Q: What does optB88-vdW//rev-vdW-DF2 give for the reaction Hf(MeCp)2(NH3)* → Hf(MeCp)2* + NH3* on Hf/N-terminated HfN(100) (remark: this method puts whole depositions too far uphill)?
A: The ΔrE for separately adsorbed species is -1.12 eV.

Task: estimate the r2SCAN+rVV10 result for the reaction In(CH3)2* + H* → InCH3* + CH4(g) (elimination from an adsorbed fragment; the group's CH3 leaves with the other site's H) at two bonded surface atoms (Al-H and N-In(CH3)2) on (10-10) face of AlN, otherwise bare (1.23 nm² cell) (remark: not checked against measurements; other bonds change too; the surface rearranged as it relaxed).
Answer: E(separated products) − E(initial state) -0.42 eV, E_adsorbed products − E_reactants, before desorption -0.81 eV and ΔE_des (gaseous product) 0.39 eV

Q: What does optB88-vdW//rev-vdW-DF2 give for the dissociation of adsorbed CH3OH into adsorbed CH3O and H on C6H6-precovered Mo(321) (1.2 C6H6 per nm²) (1.67 nm² cell) (remark: not checked against measurements)?
A: The ΔrE for separately adsorbed species is -1.85 eV.

Q: What does HSE06-D3(BJ)//r2SCAN+rVV10 give for the reaction AsH* → As* + H* (decomposition of an adsorbed fragment; the group's H moves to a surface Si atom that is two bonds from its site) bridging the two atoms of one dimer (Si and Si) on Si0.5Ge0.5(001)-(2×1) at the Si in-plane lattice parameter (ε = −2.0%), otherwise clean (2.36 nm² cell) (remark: not checked against measurements; one random arrangement of the alloy)?
A: The energy of the products relative to the reactants is 0.02 eV.

Q: What does RPBE//rev-vdW-DF2 give for OCFO* → CO2* + F* on Cu(111) (remark: not checked against measurements)?
A: The ΔrE for separately adsorbed species is -0.41 eV.

Q: What does r2SCAN+rVV10 give for the reaction W-O + NH3 → W-NH2 + H-O of one molecule with one W-O bond in WO3 with an amorphous structure (at one 1.83 Å bond picked for a low product, with the attacked W bonded to 6 O, and the leaving O to 2 W at an angle of 112° to the bond) (remark: this method missed its lab check on reaction energies; a learned potential made the glass; other bonds change too; its cells are open ones, with large voids; the search is unsure in glasses with a metal; the attacked bond doesn't fully break)?
A: The reaction energy relative to the gas-phase molecule and the pristine glass (negative = exothermic) is -0.70 eV.

Q: What does r2SCAN+rVV10 give for the reaction H(g) + SiH3* → SiH2* + H2(g) (abstraction by a radical) at a surface Si atom on otherwise H-covered cubic SiC(001)-2×1 (3C polytype) (a neighbouring Si bears H, 1.52 nm² cell) (remark: not checked against measurements)?
A: The E(separated products) − E(separated reactants) is -0.86 eV, the energy change from separated reactants to products still adsorbed on the surface is -0.88 eV and the energy required to desorb the gaseous product is 0.03 eV.

Q: What does optB88-vdW//rev-vdW-DF2 give for the reaction CH3OH* → CH3* + OH* on Ru(0001) precovered with 1.3 dmbd per nm² (1.59 nm² cell, dmbd: 2,3-dimethylbutadiene) (remark: not checked against measurements)?
A: The ΔrE for separately adsorbed species is -0.75 eV.

Task: estimate the optB88-vdW//rev-vdW-DF2 result for the surface reaction CHCC* → CCC* + H* on aluminum-terminated D023-ZrAl3(110) (remark: not checked against measurements).
Answer: ΔrE for separately adsorbed species -0.27 eV

Q: What does r2SCAN+rVV10//rev-vdW-DF2 give for the elementary step Al(CH3)3Cl* + * → Al(CH3)2Cl* + CH3* on Ni(111) (remark: this method puts whole depositions too far uphill; a bond is so stretched that an adsorbate may be little more than its pieces; a pose with a barely broken bond is lower)?
A: The ΔrE for separately adsorbed species is -0.26 eV.

Q: What does rev-vdW-DF2 on r2SCAN+rVV10 geometries give for the reaction Zn-O + HCl → Zn-Cl + H-O of one molecule with one Zn-O bond in Zn2SiO4 with an amorphous structure (at one 1.92 Å bond picked for a low transition state and for a low product, with the attacked Zn bonded to 4 O, and the leaving O to 1 Si and 2 Zn at angles of 94° and 153° to the bond) (remark: the same calculation in r2SCAN+rVV10 missed its lab check on reaction energies; a learned potential made the glass; other bonds change too; the search is unsure in glasses with a metal; the molecule splits at another bond first; the attacked bond doesn't fully break; counted from a lower form of the glass)?
A: The reaction energy relative to the gas-phase molecule and the pristine glass (negative = exothermic) is -1.88 eV.

Task: estimate the r2SCAN+rVV10//rev-vdW-DF2 result for the reaction C2* → 2 C* on Al/Co-terminated CoAl(110) precovered with 14.3 Al per nm² (0.91 nm² cell) (remark: not checked against measurements; an adsorbed state may be short-lived; the surface itself rearranges; the slab's lower magnetic state isn't used).
Answer: ΔrE for separately adsorbed species -0.55 eV

Q: What does RPBE//r2SCAN+rVV10 give for the etch step (*Ge)2(*GeH)Ge• + F2(g) → (*Ge)2(*GeH)GeF + F(g) (the dangling bond taking F from F2) on Ge(100)-(2×1), with one H on each dimer atom (1.28 nm² cell) (remark: not checked against measurements; other bonds change too)?
A: The net energy change from isolated reactants to isolated products is -2.72 eV, the relative energy of the adsorbed product state (separated reactants = 0) is -5.78 eV and the E_des of the gaseous product is 3.06 eV.

Q: What does HSE06-D3(BJ)//r2SCAN+rVV10 give for the etch step *GeBr3 + HBr(g) → *GeBr3-Br + H (on 1 O) (HBr splitting its H-Br bond; once the site has reacted with 3 HBr) on pristine rutile GeO2(110) (1.07 nm² cell) (remark: not checked against measurements; other bonds change too; sensitive to the slab's thickness)?
A: The energy change on forming the product from the separated reactants is -1.93 eV.

Task: estimate the PBE0-D3(BJ) on r2SCAN+rVV10 geometries result for the reaction Si-O + HCl → Si-Cl + H-O of one molecule with one Si-O bond in low-density amorphous SiO2 (lowest found in a search over such bonds) (remark: the same calculation in r2SCAN+rVV10 missed its lab check on reaction energies; the glass is a bond-switching model).
Answer: reaction energy relative to the gas-phase molecule and the pristine glass (negative = exothermic) -0.32 eV

Task: estimate the optB88-vdW//rev-vdW-DF2 result for the surface step CH2C(O)O* + O* → CHC(O)O* + OH* on the (111) face of platinum (remark: not checked against measurements).
Answer: ΔrE for separately adsorbed species 0.00 eV

Q: What does RPBE//r2SCAN+rVV10 give for the ligand transfer F* + SiBr4 → Br* + SiFBr3, which hands Br to a top Al atom (originally bonded to 5 F) on α-AlF3(01-12) at its fivefold site (1.92 nm² cell) (remark: not checked against measurements; the ligand ends on another atom)?
A: The energy of reaction between the separated reactants and the separated products is 0.02 eV and the E_des(product) is -1.19 eV.

Q: What does PBE0-D3(BJ) on r2SCAN+rVV10 geometries give for the reaction Ti-O + NH3 → Ti-NH2 + H-O of one molecule with one Ti-O bond in amorphous TiSi2O6 (at one 1.82 Å bond picked for a low transition state, with the attacked Ti bonded to 6 O, and the leaving O to 1 Si and 1 Ti at an angle of 140° to the bond) (remark: the same calculation in r2SCAN+rVV10 missed its lab check on reaction energies; a learned potential made the glass; other bonds change too; the search is unsure in glasses with a metal; the attacked bond doesn't fully break)?
A: The reaction energy relative to the gas-phase molecule and the pristine glass (negative = exothermic) is -0.61 eV.

Task: estimate the r2SCAN+rVV10//rev-vdW-DF2 result for the reaction Co(EtCp)2* → Co(cyclo[C(CHCH3)CHCHCHCH])(EtCp)* + H* on Co(0001) (remark: this method puts whole depositions too far uphill; its magnetic state may differ from rev-vdW-DF2's; an adsorbate's ring lies on the surface, and has nearly left its metal).
Answer: ΔrE for separately adsorbed species -0.85 eV

Q: What does RPBE//rev-vdW-DF2 give for the reaction SiOC(CF3)(CHC(CF3)(O))* → hfac* + Si* on Ir(100) (hfac: hexafluoroacetylacetonate) (remark: not checked against measurements)?
A: The ΔrE for separately adsorbed species is -0.25 eV.

Task: estimate the HSE06-D3(BJ)//r2SCAN+rVV10 result for the etch step (*F)2(*O)(*OH)2AlF → the surface without it + AlF3(g) (AlF3 leaving; once the site has reacted with 3 HF) on bare (1-102)-oriented α-Al2O3 surface (1.22 nm² cell) (remark: not checked against measurements; it's only for a move to another site; other bonds change too).
Answer: reaction energy, products adsorbed (before desorption) 0.35 eV

Q: What does rev-vdW-DF2 on r2SCAN+rVV10 geometries give for the reaction Al-O + H2O → Al-OH + H-O of one molecule with one Al-O bond in amorphous LaAlO3 (lowest found in a search over such bonds) (remark: the same calculation in r2SCAN+rVV10 missed its lab check on reaction energies; a learned potential made the glass; the search is unsure in glasses with a metal; the attacked bond doesn't fully break; the energy may include a settling of the glass)?
A: The reaction energy relative to the gas-phase molecule and the pristine glass (negative = exothermic) is -1.32 eV.

Q: What does optB88-vdW//rev-vdW-DF2 give for the reaction Hf(CH2)(CH3)Cp2* → Hf(CH3)Cp2* + CH2* on Si-terminated HfSi(210) (axes b < c < a) (remark: this method puts whole depositions too far uphill)?
A: The ΔrE for separately adsorbed species is -0.02 eV.

Q: What does RPBE//r2SCAN+rVV10 give for the etch step (*N)2SiF2 + HCl(g) → (*N)SiClF2 + *NH (HCl breaking the Si-N back bond; once the site has reacted with 1 HF) on β-Si3N4(10-10) with 4.5 NH2 and 4.5 NH per nm² (1.32 nm² cell) (remark: not checked against measurements)?
A: The energy change on forming the product from the separated reactants is 0.02 eV.